We ran RPBE on a regular Si-Si bond near the SiO2/Si(001) interface (model 2) (1.9 Å into the Si from interface 1, total charge 0, reaction: Si-Si + HF → Si-F + H-Si) (remark: one path at one site in one model; an end point may not be fully relaxed; the reactants have a lower arrangement; not checked against measurements) and found that its energy of the initial state relative to the neutral site alone and HF in the gas is 0.45 eV.

When the complex formed by vanadium on the Si site and a H interstitial in 4H-carborundum (4H polytype, charge +1, spin 1/2, on the quasi-cubic site of Si, about C1 symmetry, nucleus: V with 1 H at 1.85 Å, 4 C at 1.89 to 2.19 Å and 3 Si at 2.55 to 2.62 Å, part of the defect and with the most spin) is calculated with r²SCAN on HSE06 geometries (remark: transition-metal guests' couplings missed their lab check; the orbital term is left out, and may be large), the isotropic ⁵¹V hyperfine coupling a is -50.6 MHz and the axial ⁵¹V hyperfine coupling b (A∥ = a + 2b) is -77.5 MHz.

When Mo on Zn's site in wurtzite ZnO in P63mc (net spin 0 μB at charge +4 and 1 μB at charge +3) is calculated with r²SCAN (remark: an unsure charge correction; one charge would lose its carrier to a band; from an extrapolated curve; such barriers missed their lab check, and real ones can be far lower), the classical capture barrier from the configuration-coordinate curves (electron capture at charge +4) is 0.12 eV.

When the gas-phase reaction MoO2F2 + CH3CH(CH3)OH → MoO2(CH3CH(CH3)O)F + HF is calculated with PBE0-D3(BJ)//ωB97X-D3(BJ) (remark: the same calculation in ωB97M-V missed its lab check on transition metals' reaction enthalpies), the reaction enthalpy at 298 K is -6.1 kJ/mol.

We ran LAK on r²SCAN geometries on a Zn atom (neighbours O at 1.92, 1.95 and 2.06 Å; H at 1.59 Å; nearest metal Zn at 2.82 Å; 1.59 Å from the defect) at interstitial H (charge -1; as H on metal; nearest metals Zn at 1.6 Å, Zn at 1.7 Å, Ga at 2.5 Å, Zn at 2.9 Å and Zn at 2.9 Å) in amorphous gallium zinc oxide with an atomic Ga:Zn ratio of 1:2 (remark: such values missed their lab check; a learned potential made the glass; usually not the lowest form at this charge; includes a lasting rearrangement of the glass) and found that its quadrupole coupling C_Q of ⁶⁷Zn is -21.5 MHz and its field-gradient asymmetry η is 0.47.

When As on Ga's site next to Si on Ga's site in zinc-blende GaAs in F-43m (charge +1, Cs symmetry, local vibrational mode: the 3rd highest of 3) is calculated with HSE06 at r²SCAN's lattice (remark: the cell may be too small), the harmonic wavenumber (64-site cell, one k-point) is 374 cm-1.

We ran ωB97M-V/SMD//B3LYP-D4 with no outer waters on the aqueous [Ce(C7H3NO4)(H2O)6]⁺ ion (capped square antiprismatic, doublet, ligand bound by 2 carboxyl O and 1 ring N; ligand, in any protonation state: dipicolinate) and found that its intrinsic atomic orbital charge on Ce is 1.39 e, its intrinsic atomic orbital charge on the dipicolinate ligand is -1.29 e, its mean intrinsic atomic orbital charge per water ligand is 0.15 e, its intrinsic atomic orbital charge on the most positive H is 0.426 e and its spin population on Ce is 1.01.

When gaseous Fe(C6H4N)(C5H5) (C6H4N has SMILES [N-]=C=C1C=CC=C1) (from the crystal with space group P212121, 4 formula units per primitive cell) is calculated with rev-vdW-DF2, the dipole moment is 5.01 D, the lowest harmonic wavenumber is 39 cm-1 and the mean Fe-C bond length is 2.033 Å.

We ran r²SCAN+rVV10 on r²SCAN geometries on an extra Ru atom in amorphous MgAl2O4 (mean over cells' lowest sites) (remark: not checked against measurements; a learned potential made the glass) and found that its transition level above valence band (+4/+3) is 0.22 eV, its transition level above valence band (+3/+2) is 1.20 eV, its transition level above valence band (+2/+1) is 2.05 eV, its transition level above valence band (+1/0) is 2.43 eV and its transition level above valence band (0/-1) is 3.62 eV.

We ran RPBE on Nb on Ti's site in rock-salt TiC in Fm-3m (remark: not checked against measurements) and found that its isotropic principal value of the elastic dipole (positive if it expands the crystal) is 3.4 eV.

When the gas-phase ligand exchange MoBr4 + SiH2I2 → MoBr3I + SiH2BrI is calculated with ωB97M-V//ωB97X-D3(BJ) (remark: not checked against measurements), the activation enthalpy at 298 K (from separated reactants, triplet path) is 68.5 kJ/mol.

We ran GGA-PBEsol on a Cl interstitial in zinc blende indium(III) phosphide in F-43m, No. 216 (in the lowest-energy configuration along its migration path) (remark: the same calculation in r2SCAN missed its lab check) and found that its relaxation volume (charge -1, Fermi level at the valence band top) is 23.5 Å³ and its relaxation volume (charge -1, Fermi level at the conduction band bottom) is 10.7 Å³.

When a Zn atom (bonded to 4 O; 3.80 Å from the defect) at interstitial H (charge -1; as a hydroxyl; nearest metals Zn at 2.5 Å, Zn at 2.6 Å, Zn at 2.7 Å, In at 2.9 Å and Zn at 3.2 Å) in amorphous In-Zn oxide (In:Zn = 1:1) is calculated with r²SCAN (remark: such values missed their lab check; a learned potential made the glass; it may ionize in a larger cell; metals trap two of the electrons, and in HSE06 such forms are almost never as stable as charge +1), the quadrupole coupling C_Q of ⁶⁷Zn is 34.9 MHz and the field-gradient asymmetry η is 0.39.

When a single Au adatom on hydroxylated α-Al2O3(0001), with 15.3 bridging OH per nm² is calculated with r²SCAN+rVV10 (remark: this method missed its lab check on metal adatoms), the adsorption energy from the free atom (negative if bound) is -1.022 eV and the adsorption energy from the free atom, in one structure with a surface group's bond to H opened is -0.288 eV.

When the reaction CH3CH(CH3)OH* → CH3C(CH3)OH* + H* on Ir(111) precovered with 1.9 (MeCp) per nm² (1.61 nm² cell) is calculated with r²SCAN+rVV10//rev-vdW-DF2 (remark: the same calculation in rev-vdW-DF2 missed its lab check on clean surfaces' barriers; any barrier to entering the layer is left out), the energy of the transition state relative to the gas-phase reactant is -0.09 eV.

When the reaction AlH(Me-amd)* → AlH* + Me-amd* on Al/Cu-terminated θ-CuAl2(101) (Me-amd: N,N'-dimethylacetamidinate) is calculated with optB88-vdW//rev-vdW-DF2 (remark: this method puts whole depositions too far uphill), the reaction energy (each species adsorbed separately) is 0.36 eV.